Computed values

Calculations on the Zn_Ga-Sn_In complex in InGaZnO4 [P2/m] (Ga and Zn ordered in rows, charge +1, spin 1/2, on the In site with 6 O at a mean 2.19 Å, about Cs symmetry, nucleus: Ga with 5 O at 1.89 to 2.00 Å, 1.94 Å from the atom with the most spin) with r2SCAN on HSE06 geometries yield a quadrupole coupling eQVzz/h of ⁶⁹Ga of 19.1 MHz and a net spin on the atom (in its Voronoi cell) of -0.009 electrons.
With PBEsol on HSE06 geometries, we obtain for interstitial O next to interstitial O in beta-Ga2O3 [C2/m] (charge -1, spin 1/2, about Ci symmetry, nucleus: Ga with 6 O at 1.92 to 2.08 Å, 4.4 Å from the atom with the most spin, mean of 2 alike) (remark: this charge is never the stable one) a quadrupole coupling eQVzz/h of ⁶⁹Ga of 10.5 MHz and a net spin on the atom (in its Voronoi cell) of 0.002 electrons.
With HSE06 hybrid DFT, we obtain for N_Ga in GaN (charge +1, spin 1/2, about C3v symmetry, nucleus: Ga with 4 N at 1.95 to 1.97 Å, 5.57 Å from the atom with the most spin) a quadrupole coupling eQVzz/h of ⁶⁹Ga of 6.28 MHz, a field-gradient asymmetry η of 0.00, a net spin on the atom (in its Voronoi cell) of 0.000 electrons and a net p spin on the atom (in its PAW sphere) of -0.001 electrons.